Simulation summary

* Li2ZnSiSe4 (I-4): DFT-PBEsol (remark: without LO-TO splitting) top optical phonon 408 cm-1
* ordered Cd₀.₄Hg₀.₆S (R3m): PBEsol+D3(BJ) computed band gap 0.17 eV
* CaPbCdO₂ICl (Cm): DFT-r2SCAN density 5.634 g/cm³, mean distance to the nearest neighbour 2.415 Å, lattice constant a 12.61 Å, lattice constant b 3.981 Å, lattice constant c 7.639 Å, β of the conventional cell 121.6 °
* La₂Ni₃Ge (P6̄m2), +0.5% equibiaxial strain in (0001): MS0 density of states within about 0.2 eV of the Fermi level 0.653 states/eV per atom, energy relative to the unstrained cell 0.601 meV/atom, mean in-plane stress, positive in tension 0.858 GPa